Simulation summary

W2VSe6 (space group Cm)
functional: vdW-DF2
remark: doubtful: it includes the strain energy of another functional's geometry
ΔHf: -0.38 eV/atom

SrCoGe2 (space group No. 166), neutral Co vacancy, periodic cell with 32 atoms
functional: r²SCAN+rVV10
density of states within about 0.4 eV of the Fermi energy: 0.494 states/eV per atom
spin polarization near the Fermi level: -34.75 %
maximum local spin moment: 1.018 μ_B